Calculated properties

Zn₃TiZr₂(101) surface (space group P4/mmm), 6.1-Å-thick slab | HISS | calculated band gap: 0.00 eV
ordered In₀.₈Al₀.₂P₀.₈Sb₀.₂(100) surface (space group I4̄m2), 4.2-Å-thick slab | HSEsol+SOC | calculated band gap: 1.53 eV
Al₄Au₈Ca (space group C2/m), point defect Si_Al, 1 of 8 replaced | HSE06 | substitution energy: 1.23 eV
Ca2CuN2 (space group I4/mmm), neutral Cu interstitial, 25-atom cell, from the pure elements | PBEsol | defect formation energy: 1.66 eV
InCdPS (space group R3m), point defect Au_Cd, 1 of 7 replaced | optB88-vdW (remark: doubtful) | net spin moment of the cell: 0.249 μB | largest spin moment on one atom: 0.045 μB
zirconium(I) chloride (ZrCl) (space group P3̄m1) | r²SCAN+D3(BJ) | density of states within about 0.2 eV of the Fermi level: 0.541 states/eV per atom | mean Fermi velocity: 2.471 10⁵ m/s
Sr8MgIn2 (space group Immm) | HSE12s | density of states within about 0.4 eV of the Fermi level: 0.715 states/eV per atom
InRhU (space group P6̄2m) | PBEsol+SOC | density of states within about 0.2 eV of the Fermi level: 1.989 states/eV per atom | largest spin moment on one atom: 1.423 μB | largest orbital moment on one atom, in size: 1.862 μB
CuYSrS₃(010) surface (space group P2₁/m), 7.7-Å-thick slab | r2SCAN | calculated band gap: 2.03 eV
NbCuO₃(010) surface (space group P1̄), 4.5-Å-thick slab | PBEsol | surface energy: 0.62 J/m2
Rb2AgPS4 (space group P-1) | mBEEF (remark: doubtful: it includes the strain energy of another functional's geometry) | energy of formation: -0.91 eV/atom
Al₄AuPt (space group P4/mmm), point defect v_Au⁰, 24-atom supercell, referenced to the pure elements | PET-OMat-S (machine-learned potential) | defect formation energy: 2.75 eV
SnLaMg(100) surface (space group P4/nmm), 4.6-Å-thick slab | r2SCAN | calculated band gap: 0.00 eV
Bi₂Ti(010) surface (space group Fddd), 10.1-Å-thick slab | PBEsol | work function: 4.14 eV
NiAs-type SnCu (space group P63/mmc), Pd substituting for Sn, 6.25% Pd | HISS | density of states within about 0.4 eV of the Fermi level: 0.282 states/eV per atom
HfCu₂P₂(112̄0) surface (space group P3̄m1), 9.4-Å-thick slab | PBEsol | work function: 4.45 eV